r²SCAN+rVV10 gives monoclinic Ba3CuAu (space group C2/m, #12) an electric field gradient Vzz at Au of -6.99 ×10²¹ V/m² and a quadrupole asymmetry parameter for gold of 0.67.
r²SCAN gives the 121Sb Mössbauer resonance in trigonal AcRhSbO6 (space group P-31c, #163) a quadrupolar coupling constant at the Sb nucleus of -3.33 mm/s, an electric field gradient Vzz at Sb of 7.60 ×10²¹ V/m² and a quadrupole asymmetry parameter for antimony of 0.16.